According to PBEsol, the neutral V_Cu defect in CuAg2SiS4 in No. 82 (32-atom cell, chemical potentials of the pure elements) has a defect formation enthalpy ΔH_f of 1.35 eV.